r2SCAN on r2SCAN+rVV10 geometries run on pristine palladium (111) substrate, surface Pd atom (bonded to H and 9 Pd; level with the adsorbate-free surface's top heavy atom; one of 3 alike) beside the adsorbed product of the step NH3 → NH2* + H* (NH3 dissociates at a bond to H), adsorption density 0.95 nm⁻² (remark: the product may have lower forms) finished: ground-state partial charge on Pd from Bader analysis = 0.00 e, Bader charge on Pd in the core-hole state, including the charge of the hole = 0.19 e